GaTaTiC (P-3m1, no. 164), biaxially strained by +3% in the (0001) plane | LDA | density of states within about 0.2 eV of the Fermi energy 0.329 states/eV per atom | E(ε) − E(0) 25.94 meV atom⁻¹ | half-trace of the in-plane stress tensor (compression negative) 10.15 GPa
Fe3Ge (Pm-3m, no. 221), -3% axial strain in the [111] direction | SevenNet-0 (machine-learned potential) | minimum optical phonon frequency ω_min at the Γ point (imaginary modes negative) 69.76 cm⁻¹
AuPdZr4 (P4/mmm, no. 123) | PET-OMat-S (machine-learned potential) | minimum optical phonon frequency ω_min at the Γ point (imaginary modes negative) 62.32 cm⁻¹
Al3Ni2Ti (P4/mmm, no. 123) | MS-PBEl | density of states within about 0.2 eV of the Fermi energy 0.528 states/eV per atom
Pt2TiS2Se4 (P3m1, no. 156), under 1 GPa pressure | HSE06+D3(BJ) | volume 19.0 Å³ per atom
Sn2LiI5 (C2, no. 5) | mBEEF | calculated direct gap Eg,dir 1.748 eV
ScCsS2 (P63/mmc, no. 194) | r²SCAN | formation energy -1.98 eV/atom
Al4In2Ag5LiSe12 (I-4, no. 82) | r²SCAN+D3(BJ) | volume 25.1 Å³ per atom
Ta4Ti (R-3m, no. 166) | MACE-MPA-0 (machine-learned potential) | minimum optical phonon frequency ω_min at the Γ point (imaginary modes negative) 74.44 cm⁻¹
CSe2 (Cmce, no. 64), under 1.5 GPa pressure | PBEsol+D3(BJ) (remark: doubtful: it relaxed to a cell whose proportions differ from the given one's by over 8%) | minimum optical phonon frequency ω_min at the Γ point (imaginary modes negative) 52.28 cm⁻¹
Hf2MnRh (P4/mmm) | HSE | density of states within about 0.2 eV of the Fermi energy 0.216 states/eV per atom | average band velocity magnitude at EF 4.731 10⁵ m/s
Ba4Si3GeO12 (P1) | HSE | transverse wave speed cT in a polycrystalline solid 2.572 km/s | Debye characteristic temperature from elastic data 335.3 K